* (110)-oriented AlAg2Sc2 surface [Cmmm], thickness t = 8.4 Å: GGA-PBEsol mean density of states in a window of roughly ±0.2 eV centred on E_F 1.012 states/eV per atom
* AlMn4C2As [P-6m2]: DFT-LDA mean density of states in a window of roughly ±0.4 eV centred on E_F 0.623 states/eV per atom, DOS spin polarization near E_F -16.93 %, maximum site-projected spin moment 1.931 Bohr magnetons
* (110)-oriented AgNiPt4 surface [P4/mmm], thickness t = 7.8 Å: r2SCAN meta-GGA mean density of states in a window of roughly ±0.2 eV centred on E_F 0.966 states/eV per atom, DOS spin polarization near E_F -30.96 %, maximum site-projected spin moment 1.039 Bohr magnetons
* Au2Ba5O8 [I4/mmm], neutral O_i, 30-atom supercell: GGA-PBEsol (remark: doubtful: the moment doesn't fit the electron count, so bands are partly filled on this k-mesh) computed largest spacing between adjacent energy levels near the Fermi level 1.208 eV, computed energy of the lowest unoccupied state relative to the highest occupied state 0.000 eV
* (110)-oriented Al2SrBa surface [Cmcm], thickness t = 8.8 Å: mBEEF (remark: doubtful: it includes the strain energy of another functional's geometry) γ_surf 0.66 J/m2
* ScLiC2O6 [R-3]: HSE06 hybrid DFT computed largest spacing between adjacent energy levels near the Fermi level 6.007 eV, computed energy of the lowest unoccupied state relative to the highest occupied state 6.007 eV
* (11-20)-oriented Al3Pd4Ti surface [R-3m], thickness t = 8.7 Å: HSE12 electron work function 4.63 eV
* Li2KSbSe4 [I-42m], Bi_Se, sublattice concentration 1/16: MS1 (remark: doubtful: it includes the strain energy of another functional's geometry) ΔE_sub 1.93 eV
* YNbSi [P4/nmm], (100) surface, 7.9 Å film: r2SCAN meta-GGA γ_surf 1.85 J/m2
* (100)-oriented CrLi2NaO4 surface [I-42m], thickness t = 5.0 Å: HSE06 hybrid DFT conduction band minimum below the vacuum level 3.17 eV
* HgAg2SiSe2Te2 [C2], neutral Se_Si, 32-atom supercell: GGA-PBEsol computed largest spacing between adjacent energy levels near the Fermi level 0.271 eV, computed energy of the lowest unoccupied state relative to the highest occupied state 0.271 eV
* (001)-oriented NbNiO4 surface [C2/m], thickness t = 18.4 Å: HSE06 hybrid DFT mean density of states in a window of roughly ±0.2 eV centred on E_F 0.052 states/eV per atom, DOS spin polarization near E_F 100 %, maximum site-projected spin moment 1.332 Bohr magnetons
* Ni5Pt3Ge5Si3 [Cm], neutral Ni_Ge (site 2 of 4), 32-atom supercell: N12 (remark: doubtful: the average over energy may be far from the value at the Fermi level itself, and can even change the other way) mean density of states in a window of roughly ±0.4 eV centred on E_F 0.434 states/eV per atom
* (010)-oriented Ni2WTiSi2 surface [P2_1/m], thickness t = 3.6 Å: DFT-LDA mean density of states in a window of roughly ±0.2 eV centred on E_F 0.942 states/eV per atom
* cation-ordered rock-salt trilithium niobate, Sc_Nb, sublattice concentration 1/4: r2SCAN meta-GGA net magnetic moment of the simulation cell (spin only) 2 Bohr magnetons, maximum site-projected spin moment 0.539 Bohr magnetons
* RhPdBi4 [P4/mmm]: PET-MAD-S 1.6 (machine-learned potential) mean atomic volume 26.1 A^3/atom